compound	space group	case	functional	result
tetragonal Hf-Cr compound Hf₄Cr	#87	-	HSE	density of states within about 0.2 eV of the Fermi energy 0.645 states/eV per atom; arithmetic mean of the Voigt and Reuss shear moduli 51.33 GPa; aggregate Young's modulus Y (VRH) 133.6 GPa; elastic stiffness coefficient c11 179.9 GPa; elastic stiffness coefficient c12 79.56 GPa; elastic stiffness coefficient c13 62.39 GPa
trigonal Al₃BP₃Sb	#156	at 6 GPa	r²SCAN	lowest optical phonon frequency at Γ (imaginary shown as negative) 42.98 cm-1
KH2I	Pmmn	-	rVV10	enthalpy of formation -0.86 eV/atom
WGe2	I4/mmm	-	SOGGA11	lowest optical phonon frequency at Γ (imaginary shown as negative) 147.2 cm-1